Calculations on Ga1 Rh1 Ti6 (P4/mmm) with r2SCAN yield a bulk modulus of 135 GPa.

With r2SCAN, we obtain for O2 Pb1 Zr4 (P63/mmc) a bulk modulus of 146 GPa.

Calculations on C1 O1 Ti2 (P4/nmm) with r2SCAN yield a bulk modulus of 233 GPa.

Calculations on Cs2 Ge3 K2 O15 Si1 Ta2 (P1) with r2SCAN yield a bulk modulus of 50 GPa.

With r2SCAN, we obtain for Au1 Li5 O4 (C2/m) a bulk modulus of 84 GPa.

Calculations on Mg10 Ni3 Pt27 (I4/m) with r2SCAN yield a bulk modulus of 198 GPa.

With r2SCAN, we obtain for Ra2GeO4 (Pbam) a bulk modulus of 66 GPa.

With PBEsol, we obtain for Al1 Ni1 Y1 (Pnma) a bulk modulus of 101 GPa.

Calculations on Ag3 Ta1 Te4 (P-43m) with r2SCAN yield a bulk modulus of 20 GPa.

Calculations on Be1 Cd1 P8 Zn2 (C2) with r2SCAN+rVV10 yield a bulk modulus of 77 GPa.

Calculations on Ba1 Ga1 Li1 Mg1 N4 Si1 (I-4) with r2SCAN+rVV10 yield a bulk modulus of 119 GPa.

Calculations on Ba1 O7 Si3 (Ama2) with r2SCAN yield a bulk modulus of 51 GPa.